When gaseous InHBr⁻ (singlet, anion of: bromohydridoindium) is calculated with ωB97X-D3(BJ), the In–H distance is 1.878 Å, the In–Br distance is 2.716 Å and the Br–In–H angle is 93 deg.
When the gas-phase oxidative addition Ir(acac)(CO)2 + HI → IrH(acac)I(CO)2 (acac: acetylacetonate) is calculated with PBE0-D3(BJ)//ωB97X-D3(BJ) (remark: the same calculation in ωB97M-V missed its lab check on activation energies), the activation enthalpy ΔH‡ at 298 K for the singlet pathway from isolated reactants is 13.6 kJ mol⁻¹.
When the initial uptake of bis(ethylcyclopentadienyl)ruthenium with no inhibitor on TiN(111), with a full layer of NH in the places of the next N versus methylated amorphous SiO2 (a model of SiOCH), with 2.8 Si-CH3 and 1.4 OH per nm² (precursor partial pressure 10 Pa) is calculated with transition-state theory on optB88-vdW//r2SCAN+rVV10 (no better than guessing on published processes) (remark: r2SCAN+rVV10 missed its lab check on sticking probabilities; first steps on ideal surfaces, not a film's selectivity; one patch of a glass that a learned potential made; the limits are for a further step that takes 1 s or no time; the slab may have a lower form; this approach missed its lab check on selectivity; uptake on NH-covered TiN may be too low; uptake on SiOCH may be too high), the lower limit of log10 of the uptake rate on NH-covered TiN over that on SiOCH (150 °C) is -11.1 and the upper limit of log10 of the uptake rate on NH-covered TiN over that on SiOCH (150 °C) is -7.4.
We ran r2SCAN on interstitial H at the intrinsic stacking fault on (111) in InSb (space group F-43m) (charge +1) and found that its Bader charge of H at the lowest-energy site in the fault is -0.38 e, its d<sub>min</sub>(H–X) at the minimum-energy site in the fault, X = any neighbouring atom is 1.75 Å, its net atomic charge of H from Bader analysis, far from the fault is -0.38 e and its d<sub>NN</sub>(H) far from the fault is 1.748 Å.
When a surface O atom (bonded to 2 Ga, and to Al of the adsorbate; 0.4 Å below the adsorbate-free surface's top heavy atom) beside intact adsorbed AlMe2(OiPr) on clean amorphous InGaZnO<sub>4</sub> surface (areal coverage of 0.86 per square nanometer) is calculated with HSE06 ΔSCF on r2SCAN+rVV10 geometries (remark: its lab check passed, but had no case like this; one small patch, and a learned potential made the glass), the O 1s XPS binding energy referred to the vacuum level of the surface before adsorption and calibrated to a single measured peak is 537.20 eV and the O 1s binding energy shift relative to the substrate peak is 1.16 eV.
When the band of the rock of SiH3 bonded to Si (2 modes per cell) at the reacting site after the step SiH4(g) → SiH3* + H* (at an adatom and the nearest rest atom (bare Si and bare Si)) on clean Si(111)-2×2 with adatoms (cell area 1.5 nm²) is calculated with r2SCAN+rVV10 (remark: the product may have lower forms), the harmonic band position averaged over modes with intensities as weights is 517 cm-1 and the harmonic band position after H → D exchange is 419 cm-1.
When the first intermediate in the aqueous cleavage of the Si-N bond of SiF3-NHSiH3 (a cluster model of silicon nitride) by water (3 further explicit waters, in pure water, associative path; at this point: adduct) is calculated with ωB97M-V/SMD//B3LYP-D4, the WBI of the Si–N bond to the leaving group is 0.79, the IAO partial charge of the central Si is 1.98 e, the intrinsic atomic orbital (IAO) charge of the departing nitrogen is -1.20 e and the Si-O WBO (newly formed bond) is 0.56.
We ran r2SCAN + spin-orbit coupling on rock-salt YTe (space group Fm-3m) (r2SCAN structure) (remark: without dispersion, so weakly bound layers or chains may lie too far apart; the lattice has imaginary phonons at 295 K in one or more functionals) and found that its ρ₀λ figure of merit in the constant-mean-free-path approximation is 12.2 ×10⁻¹⁶ Ω m².